Simulation summary

DFT-PBE run on double perovskite MgLa₂TiO₆, under 12 GPa pressure finished: me* = 1.93 m_e